First-principles data

* tetragonal Zr2MoIn (space group P4/mmm, No. 123): the RPA on formation and cohesion (on r2SCAN's orbitals) RPA cohesive energy 5.42 eV/atom